DFT results

| Crystal | Case | Method | Remark | Result |
|---|---|---|---|---|
| gas-phase DEA reaction ZrOCl2 + e⁻ → ZrCl2 + O⁻ | - | r²SCAN-D4//ωB97X-D3(BJ) | not checked against measurements | thermochemical threshold E_th(0 K) 6.07 eV |
| neutral P atom interacting with a neutral Cu atom in vacuum | lowest electronic state found, head-on collision, by centre-of-mass energy | scalar-relativistic LDA | not checked against measurements | turning-point distance for a collision energy of 1000 eV 0.4693 Å; turning-point distance for a collision energy of 3000 eV 0.3149 Å |
| reaction Ni(iPr-amd)* + H* → Ni* + HiPr-amd* on Ni-terminated δ-Ni2Si(100) (axes b < a < c) | HiPr-amd: N,N'-diisopropylacetamidine, iPr-amd: N,N'-diisopropylacetamidinate | harmonic transition-state theory on RPBE//rev-vdW-DF2 | the saddle is only one stage's, and another may be higher; DFT didn't follow the whole path | log10 k_fwd (s⁻¹ per site, unit coverages) at 200 °C 6.6; log10 k_fwd (s⁻¹ per site, unit coverages) at 300 °C 7.9; log10 k_fwd (s⁻¹ per site, unit coverages) at 400 °C 8.8; log10 of the reverse rate constant in s⁻¹ at 300 °C, per site at unit coverages 5.2 |
| amorphous indium gallium zinc oxide with an atomic ratio of In:Ga:Zn = 4:2:3 | O atom (bonded to 3 In and 1 Zn; 2.55 Å from the defect) at an O vacancy holding two H (charge 0; as two H on metals; the missing O was bonded to 2 In and 2 Ga; nearest metals Ga at 1.7 Å, Ga at 2.2 Å, In at 2.4 Å, In at 2.4 Å and Zn at 3.6 Å) | r2SCAN meta-GGA | such values missed their lab check; a learned potential made the glass | C_Q(¹⁷O) 2.58 MHz; asymmetry parameter η of the electric field gradient tensor 0.80 |